| crystal | case | functional | remark | Bader effective charge of hafnium in the ground state [e] | QTAIM charge of Hf in the presence of the core hole, including the hole's charge [e] | Bader electrons gained by the adsorbate upon core-hole creation (overestimates the charge transfer) |
|---|---|---|---|---|---|---|
| hydroxylated monoclinic HfO2(-111), with 2.3 terminal OH and 2.3 bridging OH per nm² | Hf atom (in C5H5Hf; bonded to 5 C, and to 3 O of the surface) of the adsorbed product of the step O-H* + (O)2Hf(C5H5)(NMe2)* → (O)3Hf(C5H5)* + HNMe2 (earlier: HfCp(NMe2)3 binds at O-H and loses NMe2 as HNMe2, then the grafted group loses NMe2 as HNMe2 to another O-H), coverage 0.76 per nm² | r²SCAN on r²SCAN+rVV10 geometries | the product may have lower forms | 2.40 | 2.46 | 0.58 |